DFT results

formula; space group; functional; result
YCr₂Al₂₀; Fd3̄m, no. 227; r2SCAN; "magnetisation 0.10 T; spin polarisation at Fermi level 2 %"
Rb₂MnFeCl₆; Immm, no. 71; r2SCAN+U+rVV10; magnetisation 0.047 T
C₂₂H₂₄CoN₄O₈; P1̄, no. 2; r2SCAN+rVV10; magnetisation 0.064 T
MgInNpCl₆; P3̄1c, no. 163; r2SCAN+rVV10; magnetisation 0.17 T
Eu3Rh2B2N3; I4/mmm; r2SCAN; "magnetisation 1.60 T; spin polarisation at Fermi level 86 %"
CdVF₆; P1̄, no. 2; r2SCAN+U; magnetisation 0.11 T
NiUS₃; Pnma, no. 62; r2SCAN; "magnetisation 0.25 T; spin polarisation at Fermi level 72 %"
Hf₄MnPd₁₅; P4/mmm, no. 123; r2SCAN; "magnetisation 0.17 T; spin polarisation at Fermi level 19 %"
La₈BiSb₅; I4̄, no. 82; r2SCAN+rVV10; "magnetisation 0.041 T; spin polarisation at Fermi level -4 %"
Fr₄Pa₃Si₄O₁₇; C2/m, no. 12; r2SCAN; "magnetisation 0.023 T; spin polarisation at Fermi level 100 %"
Mn₂GaGe; I4mm, no. 107; r2SCAN; "magnetisation 0.007 T; spin polarisation at Fermi level 29 %"
NiSn(BO₃)₂; R3̄, no. 148; r2SCAN+U; magnetisation 0.25 T
K₃Ba₂AmO₆; C2/m, no. 12; r2SCAN; magnetisation 0.20 T
Rb₃LaNp₂Te₆; C2/m, no. 12; r2SCAN+rVV10; magnetisation 0.20 T
Ag₃Ru(NH₃)₆(CN)₆·2H₂O; P1̄, no. 2; r2SCAN+rVV10; magnetisation 0.025 T
MgTiCuIn; P4mm, no. 99; r2SCAN; "magnetisation 0.16 T; spin polarisation at Fermi level 6 %"
CaCoSi₄O₁₀; Ccce, no. 68; r2SCAN+U; magnetisation 0.17 T
EuZnOSe; P63mc; r2SCAN; "magnetisation 1.01 T; spin polarisation at Fermi level 88 %"
LaCoGeSi; P2₁/m, no. 11; r2SCAN; "magnetisation 0.12 T; spin polarisation at Fermi level 16 %"
CsYVBr6; P312; r2SCAN+U+rVV10; magnetisation 0.10 T
ZrCrAl₅; P4/mmm, no. 123; r2SCAN; "magnetisation 0.25 T; spin polarisation at Fermi level -19 %"
LiPuO₂(PO₄); P1̄, no. 2; r2SCAN; magnetisation 0.20 T
MgCr₄S₈; F4̄3m, no. 216; r2SCAN; "magnetisation 0.48 T; spin polarisation at Fermi level 100 %"
Sc6NbAl3; P21/m; r2SCAN; "magnetisation 0.034 T; spin polarisation at Fermi level 11 %"